First-principles data

compound & space group & case & method & remark & surface energy [J/m2] \\
\hline
tetragonal Sr$_2$MgTeO$_6$ & - & (112) surface plane & r2SCAN & - & 1.43 \\
Ca1 Rh2 Si2 & I4/mmm & (001) surface plane & r2SCAN & - & 1.30 \\
B24 Nb10 Ti1 V1 & P$\bar{6}$m2 & (10$\bar{1}$2) surface plane & r2SCAN & - & 2.41 \\
MgV3O6 & P1 & (1-11) surface & r2SCAN+U+rVV10 & - & 1.23 \\
Na1 Rh1 S2 & P$\bar{3}$m1 & (10$\bar{1}$1) surface plane & r2SCAN & - & 0.81 \\
Fe13 Ir3 & P4/mmm & (112) surface plane & r2SCAN & - & 2.68 \\
In1 Lu1 O6 Sr3 & R$\bar{3}$c & (02$\bar{2}$1) surface plane & r2SCAN & - & 1.22 \\
ordered SnSe$_{0.5}$S$_{0.5}$ & Pmc2$_1$ & (001) surface plane & r2SCAN+rVV10 & - & 0.27 \\
TlCuMg17Cd5S24 & P1 & (011) surface & r2SCAN & may be polar & 0.62 \\
Ge4 Lu7 O20 Rh1 & P1 & (110) surface plane & r2SCAN & - & 1.15 \\
Zn19S18 & P3m1 & (10-10) surface & r2SCAN & may be polar & 0.88 \\
Sc2Ti3B2C4 & P63/mmc & (11-23) surface & r2SCAN & - & 2.68 \\